Calculated properties

When HCOOH adsorbed on fluorinated bixbyite In2O3(111), with 3.4 bridging F per nm² (coverage 0.56 per nm², intact) is calculated with r²SCAN+rVV10 (remark: at best metastable, as a reacted form is lower in r2SCAN+rVV10; a bond of the surface opens), the shortest bond from adsorbate O to surface In is 2.26 Å, the shortest hydrogen bond (O-H···F, from the adsorbate's H to the acceptor) is 1.41 Å, the largest change in O-H bond length on adsorption is 0.064 Å, the largest change in C-O bond length on adsorption is -0.059 Å and the largest change in C-H bond length on adsorption is -0.003 Å.